When Co2GaAl (P4/mmm) (-0.8% biaxial strain in the (100) plane) is calculated with GGA-PBE, the lowest ω_opt(Γ) (< 0 if imaginary) is 186.9 cm-1.